formula & system & theory & remark & result \\
\hline
Nb_4 on bare Si(100)-p(2×2) with tilted (buckled) dimers & lowest form found, unreacted with the surface & r²SCAN+rVV10 & this method missed its lab check; an atom lies within the surface; the intact adatom is only metastable; the flat form isn't level & cluster binding energy per atom vs. separated adatoms on the surface (positive = bound) 0.44 eV \\
a 6-atom Re cluster on α-cristobalite SiO2(101) with 4.9 F per nm² & lowest form found, unreacted with the surface & r²SCAN+rVV10 & this method missed its lab check; rests on an intact structure that is metastable against reacting with the surface & cluster binding energy per atom vs. separated adatoms on the surface (positive = bound) 4.04 eV; E/atom above the bulk metal 3.74 eV; per-atom atomisation energy of the adsorbed cluster into gas-phase atoms, leaving the clean slab 4.22 eV; fragmentation energy, N → 4 + 2 atoms, both fragments adsorbed 8.73 eV; fragmentation energy, N → 3 + 3 atoms, both fragments adsorbed 10.25 eV \\